Simulation summary

| Crystal | Space group | Case | Method | E_surf [J/m^2] |
|---|---|---|---|---|
| Ta3Mo2 (010) | Fmmm | 6.9 Å film | GGA-PBEsol | 2.85 |